{"compound": "Fe5Zn4Si", "space_group": "P4/mmm", "method": "PET-OMat-S (machine-learned potential)", "lowest zone-center optical phonon frequency (negative if imaginary) [cm⁻¹]": 64.43}
{"compound": "epsilon-Ag3Sn", "space_group": "Pmmn", "system": "+2% biaxial strain in the (100) plane, other dimensions held", "method": "PET-OMat-S (machine-learned potential)", "strain-induced change in total energy [meV per atom]": 6.985, "average in-plane stress (tensile positive) [GPa]": 2.628}
{"compound": "BaSr2Mg3O6", "space_group": "C2", "method": "hybrid DFT (HSE06)", "V/N [Å³/atom]": 15.8}
{"compound": "SrCuMnGe2", "space_group": "F222", "system": "F222 ordering", "method": "DFT (LDA)", "remark": "not the ground state", "D(E) averaged from about 0.4 eV below to about 0.4 eV above E_F [states/eV per atom]": 0.601, "near-E_F spin polarization [%]": -5.49, "maximum atom-resolved spin moment [Bohr magnetons]": 2.795}
{"compound": "Cd3Zn3S2Se4", "space_group": "P3m1", "method": "mBJ", "computed direct band gap [eV]": 2.174}
{"compound": "ordered InP0.25As0.25Sb0.5", "space_group": "I-42m", "method": "DFT (r2SCAN)", "unit-cell edge length a [angstrom]": 6.287, "lattice parameter c [angstrom]": 25.06, "ρ [g/cm3]": 5.422, "average nearest-neighbour interatomic distance [angstrom]": 2.682}
{"compound": "BaCd2", "space_group": "Imma", "method": "rVV10", "remark": "doubtful: it includes the strain energy of another functional's geometry", "formation energy from the elements [eV/atom]": -0.38}
{"compound": "Rh3IrAl4", "space_group": "P4/mmm", "method": "DFT (LDA)", "D(E) averaged from about 0.2 eV below to about 0.2 eV above E_F [states/eV per atom]": 0.302}
{"compound": "Ti3Rh2NiGa2Al", "space_group": "Amm2", "method": "DFT (PBEsol)", "formation energy from the elements [eV/atom]": -0.73}
{"compound": "Fe3Pt12Cu", "space_group": "P4/mmm", "method": "DFT (LDA)", "remark": "not the ground state", "computed band gap [eV]": 0.00}
{"compound": "VNi2Se6", "space_group": "C2/m", "system": "on the lattice of VNi2Te6", "method": "HSE12s", "computed band gap [eV]": 0.00}
{"compound": "Sc4RuPd2Zn", "space_group": "R-3m", "method": "MACE-MPA-0 (machine-learned potential)", "V/N [Å³/atom]": 17.8}